| formula | system | theory | remark | result |
|---|---|---|---|---|
| amorphous In-Zn oxide (In:Zn = 1:2) | Zn atom (bonded to 4 O; 2.49 Å from the defect) at an O vacancy holding two H (charge +2; as one H on metal and a hydroxyl; the missing O was bonded to 1 In and 3 Zn; nearest metals Zn at 1.7 Å, In at 1.9 Å, Zn at 2.2 Å, Zn at 2.7 Å and In at 3.3 Å) | HSE06 on r2SCAN geometries | such values missed their lab check; a learned potential made the glass | C_Q(⁶⁷Zn) 34.4 MHz |
| amorphous Ga-Zn-O with Ga:Zn = 1:2 | Zn atom (bonded to 4 O; 3.67 Å from the defect) at an O vacancy holding one H (charge -1; as H on metal; the missing O was bonded to 1 Ga and 3 Zn; nearest metals Ga at 1.7 Å, Zn at 1.9 Å, Zn at 2.1 Å, Zn at 2.3 Å and Ga at 3.5 Å) | r2SCAN | such values missed their lab check; a learned potential made the glass; metals trap two of the electrons, and in HSE06 such forms are almost never as stable as charge +1 | C_Q(⁶⁷Zn) -6.6 MHz; EFG asymmetry parameter η 0.75 |
| amorphous In-Ga-Zn oxide (In:Ga:Zn = 2:1:3) | Zn atom (neighbours O at 1.87, 1.94, 1.97 and 2.03 Å; nearest metal Zn at 2.77 Å; 3.44 Å from the defect) at an O vacancy (charge +2; the missing O was bonded to 1 In and 3 Zn; nearest metals Zn at 1.9 Å, Zn at 2.1 Å, In at 2.5 Å, Zn at 2.6 Å and Zn at 3.1 Å) | LAK on r2SCAN geometries | such values missed their lab check; a learned potential made the glass | C_Q(⁶⁷Zn) -17.1 MHz; EFG asymmetry parameter η 0.33 |